| formula | space group | theory | remark | bulk modulus [GPa] |
|---|---|---|---|---|
| Pt$_2$PdNi$_6$ | P4$_2$/mnm | PET-OMat-S (machine-learned potential) | - | 204 |
| SrLaBiZrO$_6$ | R3 | SevenNet-l3i5 (machine-learned potential) | - | 79 |
| FeCoPt$_5$Ni$_3$ | Cm | EAM (force field) | - | 217 |
| PdPt$_2$Al | P4/mmm | GGA-PBEsol | - | 233 |
| Lu$_4$SeS$_3$ | Pm-3m | HSE06 | - | 103 |
| VGe$_2$ | P6$_2$22 | r²SCAN | - | 147 |
| MgHgZn2Te3Se | P1 | HSE06 | - | 45 |
| Mn$_2$FeGe | F-43m | GGA-PBEsol | doubtful | 225 |
| Li$_2$BaCaP$_2$ | P-3m1 | GGA-PBEsol | - | 48 |
| RbKMn$_2$Cl$_6$ | Cmmm | PET-OMat-S (machine-learned potential) | - | 32 |
| Cs$_2$MgBrCl$_3$ | Immm | HSE06 | - | 17 |
| Y$_5$PdTe$_4$ | I4/m | GGA-PBEsol | - | 66 |
| Sr$_3$PtGa$_3$Ge$_2$ | P-62m | GGA-PBEsol | - | 59 |
| Pd2NiSiGe3 | Cm | MACE-MPA-0 (machine-learned potential) | - | 111 |
| HfZrMoIr | F-43m | MACE-MPA-0 (machine-learned potential) | - | 218 |
| Co$_2$NiB | I-4 | PET-OMat-S (machine-learned potential) | - | 234 |
| CaMgF$_4$ | I4$_1$md | PBE0 | - | 78 |
| Ir$_5$RhCo$_8$ | C2 | MACE-MPA-0 (machine-learned potential) | - | 261 |
| Fe$_8$Co$_2$Si | C2/m | PET-OMat-S (machine-learned potential) | - | 161 |
| Cu$_3$Co$_2$Pt$_4$ | C2/m | MACE-MPA-0 (machine-learned potential) | - | 194 |
| In$_5$P$_2$As$_3$ | C2 | GGA-PBEsol | - | 59 |
| Co2Pt2Cu3 | C2/m | EAM (force field) | - | 169 |
| KNaPdSe$_2$ | Cmc2$_1$ | GGA-PBEsol | - | 32 |
| half-Heusler HfPtPb | F-43m | GGA-PBEsol | - | 140 |